Compound, Symmetry, Case, Method, Remark, Result
GaSb, F-43m, "Zn on Ga's site at the Ga core of the 90° Shockley partial, Burgers vector 1/6⟨112⟩, line along ⟨110⟩, glide plane (111), core structure: glide set, with the double-period reconstruction, one defect per 17.3 Å of line", r²SCAN, "this method missed its lab check in Si; only the best place tried, as it's hardly bound or is repelled; includes the potential of a charged line, which depends on the cell", "binding energy to the dislocation (positive if they attract, charge -1) -0.05 eV"
bare β-Si3N4(0001), -, "reaction AlMe3 → AlMe2* + Me* (dissociative adsorption), 1.50 nm² cell", HSE06-D3(BJ)//r2SCAN+rVV10, not checked against measurements, adsorption energy before reaction (negative if bound) -3.19 eV
initially bare bixbyite Y2O3(111) surface at an adsorbed HBr coverage of 1.5 nm⁻², -, 1.94 nm² cell, r2SCAN+rVV10, from a provisional projection, mean ICOHP of the intact back bonds to O before the modification (surface Y bonded to 1 Br of the added atoms) -4.04 eV; mean ICOHP of the intact back bonds to O after the modification (surface Y bonded to 1 Br of the added atoms) -3.73 eV
In-Zn-O in the amorphous phase (In:Zn at. ratio 1:3), -, "O atom (of a hydroxyl; neighbours Zn at 1.94 Å (which has 4 O), In at 2.06 Å (6 O); H at 0.999 Å; 1.0 Å from the defect) at interstitial H (charge +1; as a hydroxyl; nearest metals Zn at 2.3 Å, Zn at 2.5 Å, In at 2.6 Å, In at 2.9 Å and Zn at 2.9 Å)", r²SCAN, "not checked against measurements; a learned potential made the glass; includes a lasting rearrangement of the glass; without the cell's charged background, about 0.2 eV higher per unit of positive charge; with the core hole its sign may differ", initial-state O 1s binding-energy shift (relative to its element's mean in the defect-free film) 0.08 eV; initial-state O 1s binding-energy shift (relative to the same atom without the defect) 0.42 eV
O-site N near the a-HfO2/a-InGa3Zn2O8 interface, -, "0.6 Å into the amorphous InGa3Zn2O8 from interface 1, at a site bonded to 1 Ga + 1 Hf + 1 Zn", HSE06, one site in one model; a metastable level; the glass itself may hold the carrier; includes a wider rearrangement of the stack; not converged with the cell's size; this method missed its lab check, transition level above valence band of amorphous InGa3Zn2O8 (+4/+3) 2.03 eV; transition level below conduction band of amorphous InGa3Zn2O8 (+4/+3) 0.83 eV; transition level above valence band of amorphous HfO2 (+4/+3) 1.48 eV; transition level below conduction band of amorphous HfO2 (+4/+3) 4.07 eV
WC, P-6m2, "Pt on W's site, rich limits set by the pure elements or spontaneous vacancies, ignoring other compounds", r²SCAN, not checked against measurements, "solution energy (W-rich, Pt from bulk Pt) 3.35 eV; solution energy (C-rich, Pt from bulk Pt) 2.89 eV"
"amorphous mixed oxide of indium, gallium and zinc in the atomic proportions 2:1:3", -, "O atom (bonded to 1 In and 3 Zn at 1.93 to 2.22 Å), defect-free, quenched sample 5", r2SCAN with semicore states, such values missed their lab check; a learned potential made the glass, quadrupole coupling C_Q of ¹⁷O -1.64 MHz
Hf at the Σ9 (221)[1-10] symmetric tilt grain boundary in bcc Mo, -, one solute atom per 0.89 nm², RPBE, the same calculation in r2SCAN missed its lab check, segregation energy from a substitutional site in bulk Mo (negative if bound) (most stable site) -1.17 eV